DFT results

* V2BaP2 (I4/mmm), Cr_V defect, 1 in 10: DFT (LDA) (remark: doubtful: it includes the strain energy of another functional's geometry) ΔE_sub 0.51 eV
* Zr2Al4C5 (C2/m), Mo_Zr defect, 1 in 6: DFT (LDA) (remark: doubtful: it includes the strain energy of another functional's geometry) ΔE_sub 2.13 eV
* AuCs4HCl2 (P2/m), O_Cl defect (site 1 of 2), 1 in 8: r2SCAN+rVV10 (remark: doubtful: it includes the strain energy of another functional's geometry) ΔE_sub 3.11 eV
* cubic Laves phase Co2Nb, Mg_Co defect, 1 in 16: DFT-HSE06 (remark: doubtful: it includes the strain energy of another functional's geometry) ΔE_sub 0.43 eV
* Al6C3N2 (R-3m), Ti_Al defect (next to 1 N), 1 in 24: vdW-DF-cx (remark: doubtful: it includes the strain energy of another functional's geometry) ΔE_sub 0.13 eV
* Nb3V8Al (P3m1), Ta substituting for V (site 2 of 4), 1 in 24: DFT-PBEsol ΔE_sub 0.37 eV
* ordered Sn0.1Ge0.3Si0.6 (I-4m2), Ga_Si defect (next to 2 Ge and 2 Si), 1 in 30: DFT-r2SCAN (remark: doubtful) ΔE_sub 0.14 eV
* AgNa2SbBr6 (R3), Te_Br defect (site 1 of 2), 1 in 24: DFT (LDA) (remark: doubtful: it includes the strain energy of another functional's geometry) ΔE_sub 2.45 eV